Calculated properties

- CaMgS2 (space group Cmcm), (001) surface, 13.7 Å film: HSE06 ionization potential (IP) 5.7 eV
- AuZn5 (space group P21/m), (010) surface, 8.0 Å film: HSE06 work function 3.7 eV
- IrCo5Al6(010) slab (space group No. 65), film thickness 18.2 Å: PET-OMat-S (machine-learned potential) surface formation energy 2.1 J m-2
- SrY4In5 (space group No. 123): PBEsol D(E) averaged from about 0.2 eV below to about 0.2 eV above E_F 0.577 states/eV per atom, G_VRH 20.82 GPa, polycrystalline Young's modulus (Hill) 55.37 GPa, second-order elastic constant C11 60.21 GPa, second-order elastic constant C12 52.24 GPa, second-order elastic constant C13 49.11 GPa
- In3Au (space group No. 225): RPA@r²SCAN ΔH_f 0.0 eV/atom
- Ba2PtZn2 (space group No. 12), Au atom occupying a Pt lattice site (Au_{Pt}), substitution level 1/6: HSE06 ΔE_sub 0.6 eV
- HfTaS2Se2 (space group Cm), sheet, 2 layers: rVV10 D(E) averaged from about 0.2 eV below to about 0.2 eV above E_F 0.403 states/eV per atom
- Sc5ZrRh6(010) slab (space group No. 65), film thickness 13.5 Å: r2SCAN work function 3.9 eV